Computed values

- hexagonal Zn6Zr2Sc in P6/mmm, #191: DFT (PBEsol) volume 16.6 Å^3/atom
- rhombohedral Sn2PtSe6 in R-3, #148: rVV10 lowest zone-center optical phonon frequency (negative if imaginary) 56.16 cm^-1
- monoclinic CuMgKSe2 in P2/c, #13, at 2 GPa: DFT (r2SCAN) unit cell dimension a 7.590 Å, unit-cell parameter b 5.640 Å, c 6.169 Å, mass density 3.923 g/cm3, ⟨dNN⟩ 2.531 Å, shortest Mg–X distance (X in the first shell) 2.576 Å
- rhombohedral ordered SnS0.5Se0.25Te0.25 in R3m, #160: DFT (PBEsol) ΔHf -0.41 eV atom⁻¹
- trigonal Ga2Au2ScSr in P-3m1, #164: MACE-MPA-0 (machine-learned potential) lowest zone-center optical phonon frequency (negative if imaginary) 54.25 cm^-1
- rhombohedral Hg2Pb3SSe4 in R3m, #160: r²SCAN+SOC ΔHf -0.32 eV atom⁻¹
- 3R-molybdenum diselenide, -2% uniaxial strain along [11-20]: rVV10 E_strain 4.134 meV atom⁻¹, stress along the uniaxial loading direction (positive for tension) -3.179 GPa
- cubic Mo4HfSc in F-43m, #216: DFT (r2SCAN) ΔHf -0.08 eV atom⁻¹
- tetragonal Ga4NiCo3Ge4 in I-42m, #121: PET-OMat-S (machine-learned potential) (remark: not the ground state) bulk elastic modulus 111 GPa
- trigonal VSrAsO6 in P312, #149: DFT (r2SCAN) ΔHf -2.32 eV atom⁻¹
- rhombohedral WCoF6 in R-3, #148: hybrid DFT (HSE06) volume 14.2 Å^3/atom
- tetragonal InMgBr2Cl in P4/mmm, #123: DFT (LDA) bulk elastic modulus 38 GPa